[PBE+D3(BJ)] GeO2 [I-4m2]: formation energy per atom = -1.50 eV/atom; vs observed: GeO2 (phase not stated): formation enthalpy = -131.7 kcal/mol (298 K)